When an isolated pair of neutral Ca and Hg atoms (lowest electronic state found, head-on collision, by centre-of-mass energy) is calculated with scalar-relativistic LDA (remark: not checked against measurements), the distance of closest approach at 1000 eV is 0.637 Å and the distance of closest approach at 3000 eV is 0.4492 Å.
When the Ge–Zr pair (neutral atoms, isolated) (b = 0 trajectory on the lowest electronic state found, as a function of relative translational energy) is calculated with scalar-relativistic Hartree-Fock (remark: not checked against measurements), the distance of closest approach at 1 eV is 2.068 Å, the distance of closest approach at 3 eV is 1.923 Å, the distance of closest approach at 10 eV is 1.667 Å, the distance of closest approach at 30 eV is 1.403 Å, the distance of closest approach at 100 eV is 1.105 Å and the distance of closest approach at 300 eV is 0.845 Å.
We ran scalar-relativistic r2SCAN on the Ar–Os pair (neutral atoms, isolated) (b = 0 trajectory on the lowest electronic state found, as a function of relative translational energy) (remark: not checked against measurements) and found that its distance of closest approach at 300 eV is 0.840 Å, its distance of closest approach at 1000 eV is 0.605 Å and its distance of closest approach at 3000 eV is 0.4278 Å.
We ran scalar-relativistic LDA on an isolated pair of neutral Pd and Hg atoms (lowest electronic state found, head-on collision, by centre-of-mass energy) (remark: not checked against measurements) and found that its distance of closest approach at 1 eV is 2.033 Å, its distance of closest approach at 3 eV is 1.926 Å, its distance of closest approach at 10 eV is 1.741 Å, its distance of closest approach at 30 eV is 1.521 Å, its distance of closest approach at 100 eV is 1.249 Å and its distance of closest approach at 300 eV is 0.995 Å.
We ran scalar-relativistic LDA on an isolated pair of neutral Cr and Cs atoms (lowest electronic state found, head-on collision, by centre-of-mass energy) (remark: not checked against measurements) and found that its distance of closest approach at 1 eV is 2.156 Å, its distance of closest approach at 3 eV is 1.955 Å, its distance of closest approach at 10 eV is 1.682 Å, its distance of closest approach at 30 eV is 1.414 Å, its distance of closest approach at 100 eV is 1.118 Å and its distance of closest approach at 300 eV is 0.866 Å.
When an isolated pair of neutral Ag and Hg atoms (lowest electronic state found, head-on collision, by centre-of-mass energy) is calculated with scalar-relativistic Hartree-Fock (remark: not checked against measurements), the distance of closest approach at 1000 eV is 0.755 Å and the distance of closest approach at 3000 eV is 0.555 Å.
When an isolated pair of neutral O and V atoms (lowest electronic state found, head-on collision, by centre-of-mass energy) is calculated with scalar-relativistic MP2 (remark: not checked against measurements), the distance of closest approach at 1 eV is 1.178 Å, the distance of closest approach at 3 eV is 1.145 Å, the distance of closest approach at 10 eV is 1.058 Å, the distance of closest approach at 30 eV is 0.915 Å, the distance of closest approach at 100 eV is 0.725 Å and the distance of closest approach at 300 eV is 0.554 Å.
We ran scalar-relativistic r2SCAN on the Ni–Rh pair (neutral atoms, isolated) (b = 0 trajectory on the lowest electronic state found, as a function of relative translational energy) (remark: not checked against measurements) and found that its distance of closest approach at 1000 eV is 0.605 Å and its distance of closest approach at 3000 eV is 0.4322 Å.
We ran scalar-relativistic ωB97M-V on an isolated pair of neutral Si and Cs atoms (lowest electronic state found, head-on collision, by centre-of-mass energy) (remark: not checked against measurements) and found that its distance of closest approach at 1000 eV is 0.566 Å and its distance of closest approach at 3000 eV is 0.379 Å.
When an isolated pair of neutral Be and K atoms (lowest electronic state found, head-on collision, by centre-of-mass energy) is calculated with scalar-relativistic CCSD(T) (remark: not checked against measurements), the distance of closest approach at 1 eV is 2.377 Å, the distance of closest approach at 3 eV is 1.879 Å, the distance of closest approach at 10 eV is 1.335 Å, the distance of closest approach at 30 eV is 1.010 Å, the distance of closest approach at 100 eV is 0.708 Å and the distance of closest approach at 300 eV is 0.4578 Å.
When the Cu–Br pair (neutral atoms, isolated) (b = 0 trajectory on the lowest electronic state found, as a function of relative translational energy) is calculated with scalar-relativistic ωB97M-V (remark: not checked against measurements), the distance of closest approach at 1 eV is 1.650 Å, the distance of closest approach at 3 eV is 1.582 Å, the distance of closest approach at 10 eV is 1.438 Å, the distance of closest approach at 30 eV is 1.244 Å, the distance of closest approach at 100 eV is 1.002 Å and the distance of closest approach at 300 eV is 0.797 Å.
We ran scalar-relativistic LDA on the F–Mo pair (neutral atoms, isolated) (b = 0 trajectory on the lowest electronic state found, as a function of relative translational energy) (remark: not checked against measurements) and found that its distance of closest approach at 1000 eV is 0.454 Å and its distance of closest approach at 3000 eV is 0.2972 Å.